A surface Si atom (bonded to F and 3 Si; 1.5 Å below the surface's top heavy atom; one of 8 alike) of Si(100)-(2×1), with one F on each dimer atom was studied in PBEsol ΔSCF on r2SCAN+rVV10 geometries, where its core-level Si 2p3/2 binding energy (from the vacuum level, calibrated to one measured line) equals 106.62 eV and its core-level Si 2p3/2 binding-energy shift (relative to the substrate's own line) equals 0.99 eV.